shorted metal-ferroelectric-metal structure of Pca2_1 Hf$_{0.5}$Zr$_{0.5}$O$_{2}$(001) with Ta-terminated TaN(111) as top and bottom electrodes, 8 cation planes thick, ordered alloy, rock-salt TaN strained to fit the film, abrupt single-domain model, polarization counted from cubic fluorite, with 1/2 O removed and 1/2 N added for each outermost cation at its top interface
functional: PBEsol on r2SCAN+rVV10 geometries
remark: not checked against measurements; an electrode reconstructed; a band edge is near the Fermi level in r2SCAN+rVV10, so carriers may spill into the film; electrons in the film probably pin an interface's barrier; such voltages were far off in lab checks, mostly with the wrong sign
V$_{bi}$ at D = 0 (top electron barrier minus bottom): -0.51 V

a shorted capacitor of polar (Pca21) HfO2 (001) between Mo(110) electrodes, 8 cation planes thick, bcc Mo strained to fit the film, abrupt single-domain model, polarization counted from cubic fluorite, with 1 O added for each outermost cation at its top interface
functional: PBEsol on r2SCAN+rVV10 geometries
remark: not checked against measurements; such voltages were far off in lab checks, mostly with the wrong sign
V$_{bi}$ at D = 0 (top electron barrier minus bottom): -0.01 V

a shorted capacitor of polar (Pca21) Hf0.5Zr0.5O2 (001) between Si-ended CoSi2(001) electrodes, 8 cation planes thick, ordered alloy, fluorite-type CoSi2 strained to fit the film, abrupt single-domain model, polarization counted from cubic fluorite, with 1 O added for each outermost cation at its top interface
functional: LDA on r2SCAN+rVV10 geometries
remark: not checked against measurements; the electrode is strained by up to 5.1%; an electrode reconstructed; such voltages were far off in lab checks, mostly with the wrong sign
V$_{bi}$ at D = 0 (top electron barrier minus bottom): -0.17 V

a shorted capacitor of polar (Pca21) Hf0.5Zr0.5O2 (001) between W(110) electrodes, 8 cation planes thick, ordered alloy, bcc W strained to fit the film, single domain, polarization counted from cubic fluorite, with Sn in place of all the outermost cations at its top interface
functional: PBEsol on r2SCAN+rVV10 geometries
remark: not checked against measurements; an interface reacted; such voltages were far off in lab checks, mostly with the wrong sign
V$_{bi}$ at D = 0 (top electron barrier minus bottom): 0.43 V